{"formula": "titanium diselenide (TiSe₂)", "case": "free-standing 2D crystal, +1.2% biaxial strain in its plane", "xc": "DFT (PBE)", "N(E) within ~0.2 eV of EF [states/eV per atom]": 0.276, "elastic strain energy [meV/atom]": 2.111, "mean normal membrane stress (tension positive) [N/m]": 0.896}
{"formula": "K₂SnGeCl₆", "sg": "Pm", "case": "+0.75% biaxial strain in the (100) plane", "xc": "DFT (PBEsol)", "electron effective mass m* [m₀]": 1.37}
{"formula": "MgCd₂ZnTe₄", "sg": "Cm", "case": "+3% shear strain between [100] and [010]", "xc": "HSE06@PBE", "computed lowest direct band-gap energy E_dir [eV]": 1.811}
{"formula": "ordered GeS₀.₂₅Te₀.₇₅", "sg": "Pm", "case": "+4.5% biaxial strain in the (010) plane, other dimensions held", "xc": "rev-vdW-DF2", "direction-averaged hole mass mh (harmonic mean) [m₀]": 0.241, "average in-plane stress (tensile positive) [GPa]": 1.670}
{"formula": "Mg₂SeSO₂", "sg": "R3m", "xc": "AM05", "N(E) within ~0.2 eV of EF [states/eV per atom]": 0.255}
{"formula": "high quartz (silica)", "case": "-1.6% biaxial strain in the (0001) plane", "xc": "BKS (force field)", "elastic strain energy [meV/atom]": 3.489, "average in-plane stress (tensile positive) [GPa]": -2.528}
{"formula": "Nb₃TiO₈", "sg": "Cmmm", "xc": "MACE-MPA-0 (machine-learned potential)", "remark": "without LO-TO splitting", "highest Γ-point phonon frequency [1/cm]": 613}
{"formula": "OsPAs", "sg": "Pmn2₁", "case": "at 8 GPa", "xc": "MACE-MPA-0 (machine-learned potential)", "V/N [Å^3/atom]": 15.4}
{"formula": "LiMn₄O₈", "sg": "R3̄m", "xc": "MS2", "net magnetization [μB per atom]": 0.85}
{"formula": "CuZnGe₂O₆", "sg": "R3", "xc": "DFT (PBE)", "remark": "doubtful", "N(E) within ~0.2 eV of EF [states/eV per atom]": 0.459, "maximum local spin moment [μ_B]": 0.614}
{"formula": "ordered K₀.₆Na₀.₄Cl", "sg": "Immm", "xc": "DFT (PBEsol)", "lattice parameter a [angstrom]": 4.166, "b-axis length [angstrom]": 6.053, "length of lattice vector c [angstrom]": 21.26, "mass density [g/cm3]": 2.109, "mean NN distance [angstrom]": 2.898, "minimum first-shell distance around Cl [angstrom]": 2.780}
{"formula": "HfPtS4", "sg": "P2/m", "case": "-2.4% biaxial strain in the (100) plane", "xc": "revPBE", "computed lowest direct band-gap energy E_dir [eV]": 0.859}
{"formula": "WSSe", "case": "sheet", "xc": "MACE-MPA-0 (machine-learned potential)", "remark": "without LO-TO splitting", "highest Γ-point phonon frequency [1/cm]": 398}
{"formula": "ceria (CeO₂)", "xc": "DFT (LDA)", "wavenumber of the lowest-lying optical phonon at the Brillouin zone centre (negative if imaginary) [1/cm]": 295.6}
{"formula": "InTiO3", "sg": "Pm-3m", "xc": "MACE-MPA-0 (machine-learned potential)", "wavenumber of the lowest-lying optical phonon at the Brillouin zone centre (negative if imaginary) [1/cm]": -141.3}
{"formula": "alpha-zirconium", "sg": "P6₃/mmc", "xc": "DFT (r2SCAN)", "N(E) within ~0.2 eV of EF [states/eV per atom]": 0.847}